Calculated properties

Crystal, Space group, Functional, Remark, B/G, Longitudinal sound velocity [km s⁻¹], Shear wave velocity [km s⁻¹], Average sound velocity [km s⁻¹], Debye temperature [K], Amorphous limit of the lattice thermal conductivity [W/(m K)]
LiRhO2, Fd-3m, DFT-r2SCAN, -, 2.60, 5.71, 2.88, 3.23, 453, 1.4
Cd2ZnTe3, Cc, r²SCAN+rVV10, -, 2.73, 3.43, 1.70, 1.91, 178, 0.37
C15H6CuN7S, Pmn21, r²SCAN+rVV10, -, 2.15, 3.98, 2.13, 2.38, 309, 0.87
Mn3O5F, C2/m, r²SCAN+U, -, 2.16, 8.17, 4.38, 4.89, 680, 2.1
Mg6PtAg, R-3m, DFT-r2SCAN, "metallic, and in good metals electrons carry most of the heat", 2.35, 4.53, 2.36, 2.64, 298, 0.74
Nd2NiO4, Cmce, r²SCAN+U, -, 2.07, 5.83, 3.17, 3.53, 446, 1.2
Er3Cu4Sn4, C2/m, DFT-r2SCAN, "metallic, and in good metals electrons carry most of the heat", 1.76, 4.20, 2.39, 2.66, 291, 0.68
RbAuSe, Cmcm, r²SCAN+rVV10, -, 2.36, 2.14, 1.11, 1.24, 118, 0.24
CoGa4, Im-3m, DFT-r2SCAN, "metallic, and in good metals electrons carry most of the heat", 1.84, 4.88, 2.74, 3.05, 355, 0.88
perovskite-type CdVO3, -, r²SCAN+U, -, 2.14, 7.02, 3.77, 4.21, 569, 1.7
Ca3Zn8In, R3m, DFT-r2SCAN, "metallic, and in good metals electrons carry most of the heat", 2.92, 3.83, 1.86, 2.09, 233, 0.59
Sr2LaSb2, P-3m1, r²SCAN+rVV10, "metallic, and in good metals electrons carry most of the heat", 2.19, 3.48, 1.85, 2.07, 184, 0.36
Y6PN2S3, C2/m, DFT-r2SCAN, "metallic, and in good metals electrons carry most of the heat", 1.46, 6.49, 3.89, 4.30, 478, 1.1
C6H18I4N2Pb, P21/c, r²SCAN+rVV10, -, 2.09, 2.71, 1.47, 1.64, 204, 0.55
La5Al2, Ibam, DFT-r2SCAN, "metallic, and in good metals electrons carry most of the heat", 2.86, 3.17, 1.55, 1.74, 164, 0.35
HfTi2Ni2Pd2As4, Pm, DFT-r2SCAN, "metallic, and in good metals electrons carry most of the heat", 2.23, 5.19, 2.75, 3.07, 363, 0.94
Pd6Cu2Ga, Fmmm, DFT-r2SCAN, "metallic, and in good metals electrons carry most of the heat", 3.27, 4.72, 2.20, 2.48, 306, 0.87
Ti3Rh5, Pbam, DFT-r2SCAN, "metallic, and in good metals electrons carry most of the heat", 2.96, 5.85, 2.82, 3.17, 389, 1.1
Sr2(O2)F2, C2/m, DFT-r2SCAN, -, 2.27, 5.29, 2.79, 3.12, 372, 0.97
LaMnPt2, R-3m, DFT-r2SCAN, "metallic, and in good metals electrons carry most of the heat", 2.61, 3.71, 1.87, 2.09, 225, 0.54
Ca2IrCu3, R-3m, DFT-r2SCAN, "metallic, and in good metals electrons carry most of the heat", 2.40, 4.50, 2.33, 2.61, 303, 0.78
Rh3Sn4, C2/m, DFT-r2SCAN, "metallic, and in good metals electrons carry most of the heat", 2.91, 4.35, 2.11, 2.37, 260, 0.65
CaLaPd4Al2, P-6m2, DFT-r2SCAN, "metallic, and in good metals electrons carry most of the heat", 2.56, 4.09, 2.07, 2.32, 254, 0.62
C8H6BrCl3O, P-1, r²SCAN+rVV10, -, 2.48, 2.88, 1.47, 1.65, 210, 0.59